Q: What does DFT-PBEsol give for As substituting for P in Mg3Pb3P2TeO14 (P321) (1 in 4)?
A: The substitution energy is 3.93 eV.

Task: estimate the DFT-r2SCAN result for W on the Hf site in Ga$_{5}$RuHf (P4/mmm, no. 123) (1 in 4).
Answer: substitution energy 2.91 eV

Task: estimate the DFT-r2SCAN result for Zr substituting for V in VFe4AlSi2 (R-3m) (1 in 4).
Answer: substitution energy 1.37 eV

Q: What does r2SCAN+rVV10 give for Cd on the In site (site 2 of 3) in AlGa$_{3}$In$_{3}$Sb$_{7}$ (Cm, no. 8) (1 in 9)?
A: The substitution energy is 0.53 eV.